First-principles data

Within r2SCAN+U, LaFe2SnO6 (P1, No. 1) is found to have an average Bader volume of La of 18.0 Å³, an average Bader volume of Fe of 8.8 Å³, an average Bader volume of Sn of 10.7 Å³ and an average Bader volume of O of 12.9 Å³.

Within DFT (r2SCAN), Ba2Fe2OS2F2 (I4/mmm, No. 139) is found to have an average Bader volume of Ba of 23.4 Å³, an average Bader volume of Fe of 10.7 Å³, an average Bader volume of O of 12.5 Å³, an average Bader volume of S of 26.4 Å³ and an average Bader volume of F of 14.3 Å³.

Sr3Ir2Sn4 (C2/m, No. 12) was studied in DFT (r2SCAN), where its average Bader volume of Sr equals 20.3 Å³, its average Bader volume of Ir equals 28.2 Å³ and its average Bader volume of Sn equals 32.0 Å³.

K3Ho(PO4)2 (P21/m) was studied in DFT (r2SCAN), where its average Bader volume of K equals 17.8 Å³, its average Bader volume of Ho equals 12.9 Å³, its average Bader volume of P equals 2.7 Å³ and its average Bader volume of O equals 15.1 Å³.

Within r2SCAN+rVV10, Bi3Se4 (R-3m, No. 166) is found to have an average Bader volume of Bi of 25.9 Å³ and an average Bader volume of Se of 31.4 Å³.

ε-NbN (P6_3/mmc, No. 194) was studied in DFT (r2SCAN), where its average Bader volume of Nb equals 11.5 Å³ and its average Bader volume of N equals 10.0 Å³.

Within DFT (r2SCAN), LiAg (I41/amd) is found to have an average Bader volume of Li of 3.8 Å³ and an average Bader volume of Ag of 29.1 Å³.

Ba4MgSi2N6 (Fddd, No. 70) was studied in DFT (r2SCAN), where its average Bader volume of Ba equals 25.1 Å³, its average Bader volume of Mg equals 6.7 Å³, its average Bader volume of Si equals 3.5 Å³ and its average Bader volume of N equals 19.1 Å³.

Within DFT (r2SCAN), SrSnO3 (C2/m, No. 12) is found to have an average Bader volume of Sr of 17.8 Å³, an average Bader volume of Sn of 10.7 Å³ and an average Bader volume of O of 15.4 Å³.

Within DFT (r2SCAN), Pd2InBi (Pbcm) is found to have an average Bader volume of Pd of 20.2 Å³, an average Bader volume of In of 19.8 Å³ and an average Bader volume of Bi of 24.9 Å³.

Within DFT (r2SCAN), HfMo2Be9 (R-3m, No. 166) is found to have an average Bader volume of Hf of 13.9 Å³, an average Bader volume of Mo of 18.2 Å³ and an average Bader volume of Be of 7.9 Å³.

Within r2SCAN+U, PuAm2O6 (P-3m1, No. 164) is found to have an average Bader volume of Pu of 15.1 Å³, an average Bader volume of Am of 15.2 Å³ and an average Bader volume of O of 12.0 Å³.